DFT results

Crystal	Space group	Case	Method	Remark	Atomic spin population (Voronoi partitioning) [electrons]
HfZrO4	Pc	pair made of an Al-for-Hf substitution and a Sc-for-Hf substitution, polar orthorhombic phase, Hf and Zr in alternate (001) planes, charge -1, spin 1/2, about C1 symmetry, nucleus: Sc with 7 O at 2.04 to 2.58 Å, part of the defect, 2.58 Å from the atom with the most spin	r2SCAN on HSE06 geometries	this charge is never the stable one	-0.003